Calculations on Li2HfWO6 (R3) ([0001] axis strained uniaxially by -4.5%) with SevenNet-0 (machine-learned potential) yield a cell volume per atom of 10.9 Å^3/atom.

With revPBE, we obtain for LaLuO3 (P3m1) (remark: doubtful) an average electron effective mass of 1.28 m₀.